Computed values

Formula & Space group & Functional & Remark & ΔE_f [eV/atom] \\
\hline
hexagonal Sb3Se4 & #176 & SG4 & - & -0.10 \\
orthorhombic InAl2BP4 & #44 & N12 & doubtful: it includes the strain energy of another functional's geometry & 0.13 \\
orthorhombic FeCoB2 & #38 & LDA & doubtful: it includes the strain energy of another functional's geometry & -0.42 \\
AuRh7 & Fm-3m & SCAN & doubtful: it includes the strain energy of another functional's geometry & 0.12 \\